IrH(PF₃)₄* → IrH(PF₃)₃* + PF₃* on Si-terminated IrSi(011) (lattice parameters b < a < c) / harmonic transition-state theory on rev-vdW-DF2 (remark: this method missed its lab check on barriers) / log10 k_fwd (s⁻¹) at 200 °C 10.7 / log10 k_fwd (s⁻¹) at 300 °C 11.1 / log10 k_fwd (s⁻¹) at 400 °C 11.3 / base-10 logarithm of the per-site reverse rate constant in s⁻¹ at 300 °C and unit coverages -6.6 / log10 of the reaction probability per incident gas molecule at 300 °C -0.5
Pca2₁ HfO₂ with 12.5% Al on cation sites, compensated by vacancies on 3.12% of O sites, (001)-oriented film at 0% epitaxial strain, biaxial, one Hf₂₈Al₄O₆₂ special quasirandom structure, uniform switching in which polar layers become spacers and vice versa / HSE06 on r2SCAN+rVV10 geometries (remark: a more distorted form of the stress-free polar phase is lower) / theoretical electronic band gap (at the transition state) 5.57 eV